Calculated properties

At the r2SCAN level, LiLa4RhO8 (Cmmm) shows a n(La 5d) per atom summed over filled states of 1.2, a mean energy of the filled lanthanum 5d states measured from the valence band edge of -2.78 eV, a n(La 4f) per atom summed over filled states of 0.2, a mean energy of the filled lanthanum 4f states measured from the valence band edge of -1.83 eV, a n(Rh 4d) per atom summed over filled states of 7.2 and a mean energy of the filled rhodium 4d states measured from the valence band edge of -3.02 eV.